Within PET-MAD corrected by r2SCAN, by classical dynamics, Rb2NaGaF6 (Fm-3m) (element: F, temperature: 770, vacancies: 2) (remark: an upper limit) is found to have a log₁₀ D*(F) (value or upper bound, 770 K, 2% F vacancies, MD with a DFT-corrected MLIP) of -8.49 cm²/s and a log₁₀ of the MD-simulated 770 K F ionic conductivity σ (F vacancy fraction 2%, DFT-corrected machine-learning potential, may be an upper limit) of -3.54 S/cm.